First-principles data

| compound | symmetry | system | functional | remark | result |
|---|---|---|---|---|---|
| gaseous Et2S | - | name: diethyl sulfide | binary-encounter-Bethe (BEB) theory on G0W0 levels//ωB97X-D3(BJ) | not checked against measurements | total electron-impact ionization cross section at 10 eV 0.329 Å²; total electron-impact ionization cross section at 12 eV 0.920 Å²; total electron-impact ionization cross section at 15 eV 2.59 Å²; total electron-impact ionization cross section at 20 eV 6.31 Å²; total electron-impact ionization cross section at 30 eV 11.6 Å²; total electron-impact ionization cross section at 50 eV 15.6 Å² |
| the product complex of the gas-phase ligand exchange WH2F4 + SiH4 → WH3F3 + SiH3F | - | singlet | PW6B95-D3(BJ)//ωB97X-D3(BJ) | not checked against measurements | enthalpy at 298 K relative to the separated reactants -75.2 kJ/mol |
| conversion of Mo(C₆H₆)₂(g) + 2 SiH₄(g) into MoSi₂(s) + C₆H₆(g) + 3 C₂H₂(g) + 4 H₂(g) | - | - | ωB97M(2) with measured sublimation enthalpies and rev-vdW-DF2's formation energy of the solid | the same calculation in ωB97M-V missed its lab check | reaction enthalpy at 298 K 3.36 eV |
| hafnia | Pca2₁ | N incorporated on the O sublattice next to N incorporated on the O sublattice, charge +1, spin 1/2, on the O site with 3 Hf at a mean 2.10 Å and the O site with 3 Hf at a mean 2.10 Å, about C1 symmetry, nucleus: N with 1 N at 1.37 Å and 4 Hf at 2.17 to 2.90 Å, part of the defect, 1.37 Å from the atom with the most spin | r²SCAN on HSE06 geometries | the electron may be partly the host's own; the sign means little, as η is near 1 | quadrupole coupling eQVzz/h of ¹⁴N -3.51 MHz |
| platinum dialuminide | Fm3̄m | free-standing 2.92 nm thick (110) film, 14 atomic layers, 300 K, current along [1-10] | PBEsol + non-self-consistent spin-orbit coupling on rescaled r²SCAN geometries | not checked against measurements | ballistic conductance per width (Fermi level shifted by -0.2 eV) 24.9 G₀/nm; ballistic conductance per width (Fermi level shifted by -0.1 eV) 25.3 G₀/nm; ballistic conductance per width (Fermi level shifted by +0.1 eV) 24.2 G₀/nm; ballistic conductance per width (Fermi level shifted by +0.2 eV) 24.9 G₀/nm |
| Cl-terminated Ge(001)-(2×1) | - | reaction H(g) + Cl* → HCl(g) (abstraction by a radical) at a surface Sn atom next to Ge, 2.56 nm² cell | HSE06-D3(BJ)//r²SCAN+rVV10 with a CCSD(T) cluster correction | r2SCAN+rVV10 missed its lab check on barriers | activation barrier (from the adsorbed state) 0.15 eV; transition-state energy (relative to the separated reactants) 0.13 eV; reverse barrier (from an intermediate) 1.51 eV; overall barrier (largest rise from any state to a later one, desorption included) 0.26 eV |
| clean (101̄0) facet of AlN | - | ordered monolayer of the sulfonic acid C8H18O3S (R-SO3H → RSO3* + H*, R = octyl, H* on a surface anion), 4.32 molecules per nm², 2 per cell | rev-vdW-DF2 | not checked against measurements | reaction energy per molecule (from the uncoated surface and the gas, negative if favourable) -4.90 eV; reaction energy per area (from the uncoated surface and the gas, negative if favourable) -21.2 eV/nm² |
| cubic La2O3 | Ia-3 | Nb on La's site, on the 24d site with 6 O neighbours at a mean 2.45 Å | DFT-HSE06 | less sure for a partly filled d or f shell; r2SCAN misplaces the host's 4f levels; a charge may not be stable; the host's gap may be too narrow | transition level above valence band (+2/+1) 3.95 eV; transition level below conduction band (+2/+1) 0.99 eV; transition level above valence band (+1/0) 4.06 eV; transition level below conduction band (+1/0) 0.89 eV; transition level above valence band (-1/-2) 4.85 eV; transition level below conduction band (-1/-2) 0.10 eV |
| amorphous SiO2 with 4.1 F per nm² | - | etch step (*O)SiF3 + H(g) → *O• + SiHF3(g) (H• breaking the last Si-O back bond, from the Si side; once the site has reacted with 2 HF), at a site where one Si atom starts bonded to F at 1.56, F at 1.57, F at 1.57, O at 1.60 Å, 1.45 nm² cell | rev-vdW-DF2//r²SCAN+rVV10 | r2SCAN+rVV10 missed its lab check on barriers; one patch of a glass that a learned potential made; one site of one small amorphous model; other bonds change too; semilocal DFT tends to lower or remove radicals' barriers; the surface is metastable, as it has a lower form | activation barrier (from an intermediate) 1.72 eV; transition-state energy (relative to the separated reactants) 1.63 eV; reverse barrier (from an intermediate) 1.31 eV; overall barrier (largest rise from any state to a later one, desorption included) 2.03 eV |
| Si-doped cubic BN (F-43m) with 1.56% of the N sites substituted (1.3×10²¹ cm⁻³) | - | periodic array of neutral dopants, at the undoped r2SCAN lattice, site symmetry 3m, no spin-orbit coupling | TASK on r²SCAN geometries | not checked against measurements; another form is close in energy, and other methods may prefer it | magnetic moment per dopant 1 μB; magnetic moment on Si 0.22 μB; magnetic moment on Si's neighbors 0.29 μB |
| bixbyite indium(III) oxide | - | Ir incorporated on the In sublattice, on the In site with 6 O neighbours at a mean 2.18 Å, net spin 3 μB at charge +3 and 2 μB at charge +2 | DD-r²SCAN | the host also self-traps holes; such values missed their lab check | vertical photoionization energy (hole release from charge +3) 1.46 eV |
| initially bare Rh(111), after adsorbing 16.1 Br per nm² | - | 0.75 nm² cell | r²SCAN+rVV10 | a rebuilt layer, which a real surface needn't reach; r2SCAN+rVV10's magnetism here may be an artefact; this method missed its lab check on level shifts | work function 6.80 eV; change in work function from the unmodified surface 1.56 eV |
| Sn diffusion in bulk Mo | - | - | RPBE | the same calculation in r2SCAN missed its lab check | energy of the substitutional Sn above the most stable state of Sn there 0.00 eV; energy of the pair of substitutional Sn and a vacancy on Mo sites above the most stable state of Sn there 2.14 eV |
| bare (101̄0) β-Si₃N₄ | - | C atom (bonded to 3 H and N; one of 2 alike) of intact adsorbed SiMe3(NMe2), coverage 0.76 per nm² | HSE06 ΔSCF on r²SCAN+rVV10 geometries | not checked against measurements; a bond of the surface opens | core-level C 1s binding-energy shift (relative to C bonded to 3 H and N in gaseous SiMe3(NMe2)) 1.12 eV |
| Zn diffusion along the coincidence interface of Cu(111) with Ti(0001) | - | matched at 4:3 surface cells, rotated by 30°, Ti strained by -0.6% and -0.6% | DFT-r2SCAN | this method missed its lab check; an idealized interface | migration barrier of the pair of substitutional Zn and a vacancy on Cu sites (along [-101]) 0.78 eV; migration barrier of the pair of substitutional Zn and a vacancy on Cu sites (along [1-21]) 0.78 eV |
| CH₃C(O)₂CHC(CH₂)O* dissociation to CH₃C(O)₂CHC(CH)O* + H* at the (100) surface of iridium | - | - | optB88-vdW//rev-vdW-DF2 | the same calculation in rev-vdW-DF2 missed its lab check | activation barrier from the adsorbed reactant 0.74 eV |
| GaN(0001), with NH2 on three in four of the top Ga atoms and NH3 on the rest | - | etch step *Ga + *NH2 + HF(g) + HF(g) → *Ga-F + HF(g) + NH3(g) (HF turning NH2 into NH3, with a second HF as the proton's relay), 1.05 nm² cell | transition-state theory on r²SCAN+rVV10 | not checked against measurements; a barrierless path may exist; a higher saddle may lie on the way; the polar slab has an unscreened field; the saddle covers only a later part of the step | log10 of the rate constant of crossing the barrier in s⁻¹ (from the start of the path, 25 °C) -11.1; log10 of the rate constant of crossing the barrier in s⁻¹ (from the start of the path, 250 °C) -1.0; log10 of the rate constant of crossing the barrier in s⁻¹ (from the start of the path, 600 °C) 4.3 |
| interstitially incorporated La in amorphous HfO₂ | - | charge +3, mean over cells | DFT-r2SCAN | not checked against measurements; a learned potential made the glass; a lower path may be missing | barrier to migrate 10 Å from its lowest site 5.95 eV |
| rhombohedral LaAlO3 | R-3c | vanadium (V, which isn't a vacancy) on Al's site, net spin 0 μB at charge +2 and 1 μB at charge +1 | HISS | the carrier changes its orbital on the way; such barriers missed their lab check, and real ones can be far lower | classical capture barrier from the configuration-coordinate curves (hole capture at charge +1) 0.08 eV; Marcus capture barrier (hole capture at charge +1) 0.07 eV |
| titanium disilicide | Cmcm | S at an interstitial site, under 1 bar each of H2S and H2, if no compound forms | RPBE on rescaled r²SCAN geometries | not checked against measurements | log10 of the solubility in S atoms per host atom (100 °C) -69.4; log10 of the solubility in S atoms per host atom (400 °C) -39.6; log10 of the solubility in S atoms per host atom (800 °C) -25.7 |
| clean TiO₂ anatase (101) | - | ordered monolayer of the carboxylic acid C9H18O2 (R-COOH → RCOO* + H*, R = octyl, H* on a surface anion), 3.45 molecules per nm², 2 per cell | r²SCAN+rVV10 on rev-vdW-DF2 geometries | this kind of calculation missed its lab check; such changes were mostly too negative | change in work function on coating (the step in the vacuum level, with no band bending) -1.22 eV |
| near-interface Si dangling bond backed by three Si, SiO₂ on Si(001), model 3 | - | 0.8 Å into the Si from interface 2, total charge 0, reaction: Si• + HCl → Si-Cl + H | DFT-HSE06 | one path at one site in one model; the released atom ends up bonded, not free; may include a change elsewhere in the stack; not checked against measurements | reverse barrier 1.10 eV |
| 3C-SiC | F-43m | Cu on Si's site, 3C polytype, charge -1, spin 1, about C3v symmetry, nucleus: C with 4 Si at 1.87 to 1.90 Å, 4.8 Å from the atom with the most spin, mean of 3 alike | r²SCAN on HSE06 geometries | - | net spin on the atom (in its Voronoi cell) 0.018 electrons |
| non-crystalline In-Ga oxide of metal composition In:Ga = 1:5 | - | Ga atom (neighbours O at 1.83, 1.83, 1.86 and 1.95 Å; nearest metal Ga at 2.75 Å; 3.12 Å from the defect) at an O vacancy (charge +2; the missing O was bonded to 3 Ga; nearest metals Ga at 2.2 Å, Ga at 2.6 Å, Ga at 2.9 Å, Ga at 3.1 Å and Ga at 3.1 Å) | DFT-r2SCAN | such values missed their lab check; a learned potential made the glass | quadrupole coupling C_Q of ⁷¹Ga 19.6 MHz; field-gradient asymmetry η 0.34 |